{"formula": "Zr2Ru3In", "sg": "P4/mmm", "xc": "mTASK", "mean density of states in a window of roughly ±0.4 eV centred on EF [states/eV per atom]": 0.339}
{"formula": "orthorhombic Ge3Si", "sg": "Pmc21, #26", "case": "(010)-oriented surface, hydrogen-terminated film, 20.6 Å thick", "xc": "r2SCAN", "ionization energy [eV]": 4.3}
{"formula": "AuSb2S2", "sg": "P-1", "case": "Zn substituting for Au, 1 in 6", "xc": "rVV10", "mean density of states in a window of roughly ±0.4 eV centred on EF [states/eV per atom]": 0.257}
{"formula": "Ca6LaTe8", "sg": "I4/mmm", "case": "neutral Te vacancy (5-fold site), 30-atom cell, from the pure elements", "xc": "HSE06", "remark": "doubtful: it includes the strain energy of another functional's geometry", "formation enthalpy [eV]": 0.4}